First-principles data

tetragonal ordered Hg<sub>0.4</sub>Cd<sub>0.6</sub>Se<sub>0.2</sub>S<sub>0.8</sub> (#119) / DFT-HSE06 / theoretical minimum direct band gap 1.01 eV / theoretical E<sub>g</sub> (with SOC) 0.95 eV